the intermediate of In-As bond oxidation by Br2 in water, computed on the In(OH)2(H2O)-AsH2 cluster model of InAs (3 further explicit waters, etchant at 1 mol/L, multistep oxidation; at this point: with the bond whole and no new group other than water on the metal after the oxidant has split) was studied in ωB97M-V/SMD//B3LYP-D4, where its In–As(leaving group) Wiberg bond index equals 0.30.
the first intermediate of Cl2-mediated aqueous oxidation of the In-As bond in In(OH)2(H2O)-AsH2, a cluster representing InAs (3 further explicit waters, etchant at 1 mol/L, multistep oxidation; at this point: with the bond whole and a new group other than water on the metal after the oxidant has split) was studied in ωB97M-V/SMD//B3LYP-D4, where its In–As(leaving group) Wiberg bond index equals 0.28, its intrinsic atomic orbital partial charge on the central indium atom equals 1.37 e, its IAO charge on the leaving As equals 0.52 e and its Wiberg bond index of the newly formed In–Cl bond equals 0.62.
the first saddle point along the In–As bond-breaking path for In(OH)2(H2O)-AsH2 (InAs cluster model) + H2O in the aqueous phase (6 further explicit waters, in pure water, hydrolysis; at this point: 2 H transfers) was studied in ωB97M-V/SMD//B3LYP-D4, where its In–As(leaving group) Wiberg bond index equals 0.77, its intrinsic atomic orbital partial charge on the central indium atom equals 1.40 e and its IAO charge on the leaving As equals 0.10 e.